* monoclinic MoTlLiCl6 [C2]: r²SCAN+U+rVV10 effective hole mass along a direction tilted 7° from the normal to the a–b plane 0.84 m_0, valence-band hole effective mass at an angle of 7° to a 1.4 m_0, m*h,b 4.8 m_0
* rhombohedral MnCu2PbCl6 [R-3]: r²SCAN+U mh (∥ ab) 8.0 m_0, c-axis hole mass mh,c 15 m_0
* tetragonal Mo2LaLiO8 [I-4]: DFT (r2SCAN) mh (∥ ab) 2.4 m_0, c-axis hole mass mh,c 22 m_0
* rhombohedral lanthanum cobalt manganite: r²SCAN+U mh (∥ ab) 0.76 m_0, c-axis hole mass mh,c 0.93 m_0
* orthorhombic Fr2S3 [Cmc21]: r²SCAN+rVV10 c-axis hole mass mh,c 4.8 m_0, mh* (∥ a) 6.2 m_0, m*h,b 16 m_0
* monoclinic CaK3HAs2O8 [C2/m]: DFT (r2SCAN) m*h,b 2.0 m_0, valence-band hole effective mass at an angle of 3° to a 4.5 m_0, effective hole mass along a direction tilted 3° from the normal to the a–b plane 39 m_0
* orthorhombic CaV2O10P2 [Fdd2]: r²SCAN+U c-axis hole mass mh,c 4.0 m_0, m*h,b 9.1 m_0, mh* (∥ a) 14 m_0
* monoclinic Cs2WO4 (cesium tungstate) [C2/m]: DFT (r2SCAN) effective mass of holes at 7° to the bc-plane normal 10 m_0, hole effective mass at 7 degrees from the crystallographic c direction 19 m_0, m*h,b 30 m_0
* monoclinic NpYLi2S4 [P2/m]: DFT (r2SCAN) hole effective mass along a direction 12° from [10−1] 1.9 m_0, hole effective mass along a direction 14° from [101] 5.7 m_0, m*h,b 9.0 m_0
* monoclinic PbTl2Cl8 [C2/m]: r²SCAN+rVV10 effective mass of holes at 6° to the bc-plane normal 1.9 m_0, m*h,b 4.5 m_0, hole effective mass at 6 degrees from the crystallographic c direction 12 m_0
* tetragonal ZrCoSbO6 [P42nm]: r²SCAN+U mh (∥ ab) 1.9 m_0, c-axis hole mass mh,c 2.0 m_0
* tetragonal AgNaF4 [I4/mcm]: DFT (r2SCAN) mh (∥ ab) 2.8 m_0, c-axis hole mass mh,c 6.3 m_0
* CsHS2O6F2 [C2/c]: DFT (r2SCAN) hole effective mass at 2 degrees from the crystallographic c direction 9.3 m_0, effective mass of holes at 2° to the bc-plane normal 17 m_0
* trigonal Mg3Ca4Sr2Ba3Si6O24 [P3]: DFT (r2SCAN) mh (∥ ab) 17 m_0, c-axis hole mass mh,c 9.9 m_0
* Ti6O11 [P-1]: r²SCAN+U hole effective mass along a direction 3° from [1−10] 2.9 m_0, hole effective mass along a direction 21° from [110] 19 m_0
* monoclinic C14H8O4 [P21/c]: r²SCAN+rVV10 m*h,b 3.9 m_0, hole effective mass along a direction 21° from [101] 4.5 m_0, hole effective mass along a direction 26° from [10−1] 28 m_0